Computed values

Q: What does r²SCAN+U+V (U and V by linear response) give for sulvanite Cu3VS4 [P-43m] (element: V)?
A: The maximum local magnetic moment (r2SCAN+U+V) is 0.00 Bohr magnetons.